Simulation summary

At the DFT (PBE) level, CsLiSO4 (space group P63) shows a lattice parameter a of 5.508 angstrom and a lattice constant c of 9.044 angstrom.